Calculated properties

amorphous-phase Ga2O3, H atom (of a hydroxyl; nearest O at 0.971 and 2.00 Å; its O has Ga at 1.94 Å (which has 5 O)) at interstitial H (charge -1; as a hydroxyl; nearest metals Ga at 2.6 Å, Ga at 2.6 Å, Ga at 2.8 Å, Ga at 2.9 Å and Ga at 3.1 Å) / r2SCAN (remark: such values missed their lab check, which had only other elements; a learned potential made the glass; metals trap two of the electrons, and in HSE06 such forms are almost never as stable as charge +1; includes a lasting rearrangement of the glass) / NQCC C_Q for ²H 0.276 MHz / EFG asymmetry parameter η 0.05
H-terminated Ge(111) (one H per top Ge atom) with 7.2 H per nm² replaced by I, lateral cell area of 1.25 nm² / r²SCAN+rVV10 / initial mean Bader charge of surface Ge later bonded to 1 added I 0.31 e / q_Ge from Bader analysis, averaged over surface Ge with 1 bonded added I, after modification 0.28 e / mean Ge–Ge back-bond length before modification, for back bonds that stay intact, surface Ge bonded to 1 of the added I 2.438 Å / avg. Ge-Ge back bond length, modified surface, intact bonds, surface Ge with 1 added I 2.440 Å
gas-phase dissociative ionization e⁻ + AlMe(nPr) → Al(nPr)⁺ + CH3 + 2 e⁻ / B2GP-PLYP-D3(BJ)//ωB97X-D3(BJ) (remark: not checked against measurements) / 0 K thermochemical limit for the reaction 9.14 eV
a Ge dangling bond (backed by two Ge and one Si) near the interface of SiO2 on relaxed Si0.25Ge0.75(001), 0.5 Å into the Si0.25Ge0.75 from interface 2, total charge 0, reaction: Ge• + H2 → Ge-H + H / r2SCAN (remark: one path at one site in one model; the released atom ends up bonded, not free; the same calculation in HSE06 missed its lab check) / relative energy of the transition state (zero: separated neutral dangling bond and H2 gas molecule) 0.92 eV / energy change from the isolated neutral dangling bond and gaseous H2 to the final state 0.00 eV / ΔE(∞), reactants and products each at infinite separation 1.37 eV